Calculated properties

r²SCAN gives AuCu<sub>6</sub>Zn [P4/mmm] (lattice parameters set to NiCu<sub>6</sub>Zn values) an average nearest-neighbor distance of 2.490 Å and a mean Au-site bond distance (CN = 12) of 2.563 Å. HSE gives ordered Sn<sub>0.125</sub>Ge<sub>0.125</sub>Si<sub>0.75</sub> [Pmm2] ([010], [001] shear strain component = +4.5%) an average nearest-neighbor distance of 2.384 Å, a minimum distance from Ge to its nearest neighbors of 2.392 Å and a longest Ge bond length in the first coordination shell of 2.441 Å. GGA-PBEsol gives ReSn4 [Fmmm, #69] (with the lattice vectors of MnSn4) an average nearest-neighbor distance of 2.725 Å and a mean Re-site bond distance (CN = 8) of 2.725 Å. r²SCAN predicts that Au4Al3 [Immm] (on the lattice of Pd4Al3) has an average nearest-neighbor distance of 2.609 Å and a mean Au-site bond distance (CN = 12) of 2.772 Å. r²SCAN predicts that VNb<sub>3</sub> [Fm-3m] (lattice parameters set to TiNb<sub>3</sub> values) has an average nearest-neighbor distance of 2.846 Å and a mean V-site bond distance (CN = 8) of 2.846 Å. HSE gives PbZn3SSe3 [Cm] (on the lattice of HgZn3SSe3) an average nearest-neighbor distance of 2.416 Å and a mean Pb-site bond distance (CN = 4) of 2.818 Å. HSE06+D3 gives cinnabar (HgS) [P3221] (+1.5% shear strain between [0001] and [1-100]) an average nearest-neighbor distance of 2.365 Å, a minimum distance from S to its nearest neighbors of 2.362 Å and a longest S bond length in the first coordination shell of 2.369 Å. r²SCAN gives La<sub>3</sub>RuZn<sub>2</sub> [P4/mmm] ((001) in-plane biaxial strain of -2.4%, no out-of-plane cell relaxation) an average nearest-neighbor distance of 3.098 Å, a minimum distance from Ru to its nearest neighbors of 3.050 Å and a longest Ru bond length in the first coordination shell of 3.050 Å.